First-principles data

aqueous conversion of [Co(C2H4O7P2)(H2O)3]⁻ (octahedral, quintet, ligand bound by 1 alcohol O and 2 phosphoryl O, protonated at phosphoryl O) to [Co(C2H4O7P2)(H2O)2]⁻ (trigonal bipyramidal, quintet, ligand bound by 1 alcohol O and 2 phosphoryl O, protonated at phosphoryl O), balanced by liquid water; ligand, in any protonation state: 1-hydroxyethane-1,1-diphosphonate | PBE0-D3(BJ)/SMD//B3LYP-D4 with no outer waters (remark: not checked against measurements; a ligand is largely a radical, so the oxidation state is only formal) | standard free energy change ΔG° at 25 °C: 11.2 kJ mol⁻¹
Co4SnSb12 (space group Im-3), structure optimized with r2SCAN | r²SCAN + Boltzmann transport with a constant mean free path (remark: not checked against measurements) | orbital contribution to the transverse MR ratio (3-axis avg., B·λ = 100 T·nm): 3.9 % | orbital contribution to the transverse MR ratio (3-axis avg., B·λ = 1000 T·nm): 71 % | longitudinal Lorentz-force magnetoresistance Δρ/ρ_0 (three-axis mean, B × mean free path = 100 T nm): 1.9 % | longitudinal Lorentz-force magnetoresistance Δρ/ρ_0 (three-axis mean, B × mean free path = 1000 T nm): 20 %
C atom occupying a grain-boundary interstice in hcp Ru, asymmetric 22° boundary, (10 -9 -1 7)/(5 -11 6 7), site no. 3 of 101 in order of increasing energy from a machine-learning potential, 0.84 solutes per nm² | LAK + Landauer transport (remark: the same calculation in r2SCAN missed its lab check on pure metals' clean boundaries) | solute-induced increase in specific grain boundary resistance: -0.015 fΩ m² | resistance-area product: 0.649 fΩ m² | 1 − T̄ for electrons incident from the (10 -9 -1 7) grain (T̄ = mean transmission probability): 50.2 % | 1 − T̄ for electrons incident from the (5 -11 6 7) grain (T̄ = mean transmission probability): 51.4 % | G/A (Landauer): 0.7831 ×10¹⁵ S/m²
gaseous SiF4, name: silicon tetrafluoride | ωB97M-V//ωB97X-D3(BJ) (remark: the ion is at best metastable) | Si(3s) character of the attached electron's orbital at the anion's equilibrium geometry: 37 % | Si(3p) character of the attached electron's orbital at the anion's equilibrium geometry: 27 % | F(2p) character of the attached electron's orbital at the anion's equilibrium geometry: 22 % | excess-electron MO fraction outside the free atoms' occupied AO shells (optimized anion): 12 % | rms radius of the anion orbital holding the extra electron after geometry relaxation: 1.7 Å
intermediate of the gas-phase ligand exchange Ru(Me-amd)2(CO)2 + BH3 → RuH(Me-amd)(CO)2 + BH2N(C(CH3)(NCH3))(CH3), singlet, with both the old and the new bonds; Me-amd: N,N'-dimethylacetamidinate | ωB97M-V//ωB97X-D3(BJ) (remark: not checked against measurements) | ΔH_298 with respect to the isolated reactants: -197.3 kJ mol⁻¹
gas-phase reaction Te(OtBu)2 + NH3 → Te(NH2)(OtBu) + tBuOH | r²SCAN-D4//PBE0-D3(BJ) (remark: not checked against measurements; the barrier from the reactants' complex may be much higher) | enthalpy of activation, ΔH‡, at T = 298 K for a single step, with separated reactants as the zero of enthalpy: 74.9 kJ mol⁻¹
3C-SiC, Sc substituting for C, charge state +1, off-site Sc (interstitial–vacancy-like), free-carrier scattering neglected, defect concentration 1×10²⁰ cm⁻³ | PBEsol (partly with r²SCAN force constants) + T-matrix and Boltzmann transport (remark: the same calculation in r2SCAN missed its lab check on dopants that give free carriers; the defect's scattering is probably a little low; may not be converged in the phonon mesh; from a small supercell, whose images affect the defect strongly) | lattice thermal conductivity (T = 300 K, boundary mean free path Λ_b = 20 nm): 23.6 W m-1 K-1 | lattice thermal conductivity (T = 300 K, boundary mean free path Λ_b = 100 nm): 44.0 W m-1 K-1 | lattice thermal conductivity (T = 300 K, boundary mean free path Λ_b = 1000 nm): 73.8 W m-1 K-1
gas-phase reaction SiHBr3 → SiBr3 + H | ωB97M(2)//PBE0-D3(BJ) (remark: not checked against measurements) | enthalpy change for the reaction at 298 K: 372.3 kJ mol⁻¹